formula, symmetry, case, method, remark, result
w-AlN, -, "pair made of an Al vacancy and Al-site Sc (V_{Al}–Sc_{Al}), net spin 1 μB at charge -2 and 0 μB at charge -3, in a metastable form at charge -2", HSE06, such energies were too low in their lab check, "classical (Franck-Condon) emission energy for radiative electron capture at charge -2 2.00 eV; vertical absorption energy for exciting an electron from the defect at charge -3 to the conduction band 3.55 eV; vertical PL energy, valence band hole captured by the defect at q = -3 2.05 eV; vertical optical ionization energy, hole to the valence band, initial charge state -2 3.60 eV"
V_O near the amorphous-Al₂O₃/ZnO(11-20) interface, -, "3.8 Å into the ZnO from interface 1, at a site bonded to 4 Zn", TASK, one site in one model; a metastable level in HSE06; the same calculation in HSE06 missed its lab check, +2/+1 trap level above the ZnO valence band edge 1.07 eV; +1/0 trap level above the ZnO valence band edge 0.19 eV
Al(C₂H₅)₃ adsorbate on the Al/Ru-terminated RuAl(110) facet, -, -, rev-vdW-DF2, this method missed its lab check, "chemisorption or physisorption energy (negative if bound) -2.38 eV; formation energy (reference species: Al(s), CH₄(g), H₂(g)) 2.03 eV"
O_i near SiO₂/4H-SiC on the polar (0001) and (0001̄) faces (model 3), -, "0.3 Å into the 4H-SiC from interface 1, the Si face, (0001), of 4H-SiC against SiO2, bonded to 2 Si at charge 0, bonded to 2 Si at charge -2", HISS, one site in one model; shallow levels aren't counted; the defect moves or rebonds away from this site; its depth differs with its charge, "thermodynamically stable charge state with E_F at the 4H-SiC valence band maximum 0.00 e; q(E_F = E_C), 4H-SiC -2 e"
gas-phase ligand exchange Ta(N(CH₃)₂)5 + SiH₂Cl₂ → Ta(N(CH₃)₂)4Cl + SiH₂ClN(CH₃)₂, -, -, ωB97M-V//ωB97X-D3(BJ), not checked against measurements, enthalpy of the singlet transition state for step 1 of 2 relative to the separated reactants at 298 K 3.6 kJ mol⁻¹
NTi, Fm-3m, "in shear on (111) along [1-10], other stresses relaxed", r2SCAN, -, d(Ti–N) of the most stretched bond at shear strain γ = 17.5% 2.285 angstrom
gas-phase dissociation MgCp(NHtBu)⁻ → MgCp + NHtBu⁻, -, -, ωB97M-V//ωB97X-D3(BJ), not checked against measurements; the ion is at best metastable, 0 K dissociation energy 2.51 eV
amorphous In-Ga-Zn oxide (In:Ga:Zn = 3:1:1), -, "In atom (bonded to 5 O; to 6 O without the defect; 2.58 Å from the defect) at interstitial H (charge -1; as a hydroxyl; nearest metals Zn at 2.4 Å, In at 2.6 Å, Ga at 2.6 Å, In at 2.7 Å and In at 2.9 Å)", HSE06 on r2SCAN geometries, "such values missed their lab check, which had only other elements; a learned potential made the glass; metals trap two of the electrons, and in HSE06 such forms are almost never as stable as charge +1; includes a lasting rearrangement of the glass", QCC C_Q for In-115 195 MHz